Simulation summary

When Pt5Se6Te4 (space group P-3m1) is calculated with r2SCAN+rVV10, the DOS within ~0.4 eV of EF is 0.337 states/eV per atom, the isotropic shear modulus μ (Hill approximation) is 31.95 GPa, the isotropic Young's modulus in the Voigt–Reuss–Hill (VRH) scheme is 79.44 GPa, the second-order elastic constant C11 is 174.9 GPa, the second-order elastic constant C12 is 58.90 GPa and the second-order elastic constant C13 is 36.40 GPa. We ran LDA on CaYSe2 (space group Fd-3m) and found that its DOS within ~0.4 eV of EF is 0.370 states/eV per atom. We ran vdW-DF-cx on OsInO4 (space group P21/c) and found that its DOS within ~0.4 eV of EF is 0.627 states/eV per atom, its spin polarisation of the electronic states near the Fermi level is -2.30 % and its maximum site-projected spin moment is 0.195 μB. We ran PBEsol on V₃Ca₂O₈ (space group C2/m, no. 12) (biaxial ε∥ = -0.75%, (001) plane) and found that its DOS within ~0.4 eV of EF is 0.507 states/eV per atom, its spin polarisation of the electronic states near the Fermi level is 70.71 %, its maximum site-projected spin moment is 0.851 μB, its ΔE vs. the undeformed cell is 1.984 meV/atom and its direction-averaged in-plane stress σip (positive for tension) is -0.893 GPa. When Pd₅MnCd₄ (space group P4/mmm, no. 123) (moments aligned ferromagnetically) is calculated with LDA, the DOS within ~0.4 eV of EF is 0.341 states/eV per atom, the spin polarisation of the electronic states near the Fermi level is -8.77 % and the maximum site-projected spin moment is 3.579 μB. When Pt₃WSe₈ (space group C2/m, no. 12) is calculated with PBEsol+SOC, the DOS within ~0.4 eV of EF is 0.389 states/eV per atom. We ran LAK on Ta2Co3NiSi6 (space group R3m) (at 12 GPa) and found that its DOS within ~0.4 eV of EF is 0.306 states/eV per atom. When In4Ga3P5As2 (space group R3m) (on the lattice of In4Ga3P5Sb2) is calculated with r²SCAN, the DOS within ~0.4 eV of EF is 0.412 states/eV per atom. When CuNiLaNaAs₂ (space group P-6m2, no. 187) (biaxial ε∥ = -0.8%, (0001) plane) is calculated with LDA, the DOS within ~0.4 eV of EF is 0.530 states/eV per atom. We ran HSE06 on In3Al3P5Sb (space group P3m1) (-3% biaxial strain in the (10-10) plane) and found that its DOS within ~0.4 eV of EF is 0.045 states/eV per atom. When Ta₃Hf₂Cr₃C₈ (space group P2/m, no. 10) (+1.5% [001] uniaxial strain) is calculated with HISS, the DOS within ~0.4 eV of EF is 0.144 states/eV per atom, the spin polarisation of the electronic states near the Fermi level is 31.09 % and the maximum site-projected spin moment is 2.564 μB. We ran HSE06 on TaTiNbW4Cr (space group Cm) and found that its DOS within ~0.4 eV of EF is 0.691 states/eV per atom. We ran r2SCAN+SOC on InCoCa (space group Pnma, no. 62) and found that its DOS within ~0.4 eV of EF is 0.988 states/eV per atom. When CoV₁₁ (space group Immm, no. 71) (-2.4% [001] uniaxial strain) is calculated with HSE06, the DOS within ~0.4 eV of EF is 0.815 states/eV per atom, the ΔE vs. the undeformed cell is 3.971 meV/atom and the applied uniaxial stress (σ > 0 for tension) is -4.050 GPa. We ran PBEsol on Bi₃NiCo₂La₉ (space group P-3m1, no. 164) (-1.2% [1-100] uniaxial strain) (remark: doubtful: the cells may differ in a second way, such as a distortion that only some of them made, so their differences needn't come from the stated change) and found that its DOS within ~0.4 eV of EF is 0.969 states/eV per atom. When SiCP₂ (space group Pmn2₁, no. 31) is calculated with PBEsol, the DOS within ~0.4 eV of EF is 0.145 states/eV per atom. We ran SCAN on HfSc₅N₆ (space group C2/m, no. 12) and found that its DOS within ~0.4 eV of EF is 0.122 states/eV per atom. We ran HSE06 on Hg₂SnSTe₂ (space group C2/m, no. 12) and found that its DOS within ~0.4 eV of EF is 0.229 states/eV per atom. When AlAg₃La₂ (space group Fmmm, no. 69) ([001], [010] shear strain component = +6.75%) is calculated with vdW-DF-cx, the DOS within ~0.4 eV of EF is 0.812 states/eV per atom. We ran PBEsol on Al₂Ru₁₂Ge (space group I4/m, no. 87) (remark: doubtful: the average over energy may be far from the value at the Fermi level itself, and can even change the other way) and found that its DOS within ~0.4 eV of EF is 1.129 states/eV per atom. When SnMnSc (space group Pnma, no. 62) is calculated with MVS, the DOS within ~0.4 eV of EF is 0.661 states/eV per atom and the maximum site-projected spin moment is 3.801 μB. We ran WC on GaPtTiLi (space group P-43m, no. 215) and found that its DOS within ~0.4 eV of EF is 0.438 states/eV per atom and its energy relative to the ordered F-43m structure is 250.5 meV/atom. We ran PBEsol on Ag7Pd2Sn2Sb (space group P-3m1) (at 12 GPa) and found that its DOS within ~0.4 eV of EF is 0.277 states/eV per atom. We ran LDA on Ir₃MnO₈ (space group R-3m, no. 166) and found that its DOS within ~0.4 eV of EF is 0.699 states/eV per atom, its spin polarisation of the electronic states near the Fermi level is 1.25 % and its maximum site-projected spin moment is 2.525 μB.